Formula; Symmetry; System; Functional; Remark; Substitution energy E_sub [eV]
Cd7Se3Te4; P1; Sb substituting for Te (site 2 of 4), 1 in 8; HSE06 hybrid DFT; doubtful: it includes the strain energy of another functional's geometry; 2.0
Ta₃RuSe₈; Cm, #8; bismuth atom occupying a selenium lattice site (site 3 of 4), 1 in 16; r2SCAN meta-GGA; doubtful: it includes the strain energy of another functional's geometry; 2.3